Q: What does r2SCAN+rVV10 give for the etch step (*Si)2(*SiH)Si• + HCl(g) → (*Si)2(*SiH)SiCl + H(g) (the dangling bond taking Cl from HCl) on hydrogen-passivated Si(100)-2×1 surface with one hydrogen atom on each dimer atom (A_cell = 1.18 nm²)?
A: The Si-Cl distance at the transition state (a bond that the reaction forms) is 2.26 Å, the chlorine–hydrogen separation in the transition state for the bond that breaks is 1.66 Å and the lower bound on the imaginary frequency of the transition state is 652 cm^-1.

Q: What does RPBE//rev-vdW-DF2 give for the reaction RuCp2(g) + chd(g) → Ru(s) + C6H6(g) + 2 CpH(g) (chd: 1,3-cyclohexadiene) (remark: this method missed its lab check, putting depositions too far uphill)?
A: The reaction energy (electronic) is -0.23 eV.